harmonic transition-state theory on r2SCAN+rVV10//rev-vdW-DF2 predicts that cyclopentadiene dehydrogenation (CpH* → (Cp)* + H*) on Ir(111) (remark: the same calculation in rev-vdW-DF2 missed its lab check on barriers) has a log10(kf/s⁻¹) at 200 °C of 8.8, a log10(kf/s⁻¹) at 300 °C of 9.6, a log10(kf/s⁻¹) at 400 °C of 10.2, a log10 kb (s⁻¹ per site, unit coverages) at 300 °C of 4.3 and a log10 of the reactive uptake coefficient per gas-surface collision at T = 300 °C of 0.0.
DLPNO-CCSD(T)/CBS//B3LYP-D4 plus ωB97M-V/SMD solvation predicts that the aqueous reaction H2O + H16Si10 (SMILES [SiH2]1[SiH]2[SiH2][SiH]3[SiH2][SiH]1[SiH2][SiH]([SiH2]2)[SiH2]3) → H16OSi10 (SMILES O[SiH]1[SiH]2[SiH2][SiH]3[SiH2][SiH]([SiH2]2)[SiH2][SiH]1[SiH2]3) + H2 (undissociated molecules at 1 mol/L in pure water, no explicit solvent) (remark: checked against only a few measurements) has a Gibbs free energy of reaction at 25 °C of -41.1 kJ mol⁻¹.
HSE06 on r2SCAN+rVV10 geometries predicts that monoclinic (P21/c) ZrO2 with Ba on 6.25% of the cation sites and compensating vacancies on 3.12% of the O sites (stress-free, one quasi-random Zr30Ba2O62 cell) (remark: not checked against measurements) has a theoretical energy band gap (counting any defect levels) of 5.29 eV.
PBE0-D3(BJ) predicts that the gas-phase reaction B(SiH3)Cl2 → BCl2 + SiH3 has a B-L bond length in the reactant (L = leaving ligand, bound through Si) of 2.019 Å, a total Wiberg-Mayer bond order to the leaving ligand of 0.97, an inverse compliance constant of the breaking bond of 214 N/m, a net Bader charge on the leaving group in the reactant of 0.60 e and a De (frozen fragment geometries) of 361 kJ mol⁻¹.